Calculated properties

| formula | system | method | remark | lowest principal value of the elastic dipole tensor for q = +2, EF = E_VBM (positive = expansive) [eV] | middle principal elastic dipole moment at charge +2, Fermi level at VBM (sign convention: positive expands the crystal) [eV] | highest principal component of the elastic dipole tensor, P_max (charge state +2, Fermi level at the valence band maximum, positive for expansion of the host) [eV] |
|---|---|---|---|---|---|---|
| hafnon (hafnium(IV) silicate) | interstitial Ru atom (Ru_i), ground-state configuration along the migration path | HSE06 hybrid DFT | the supercell may bias an open shell's anisotropy; not checked against measurements | 8.4 | 10.7 | 20.9 |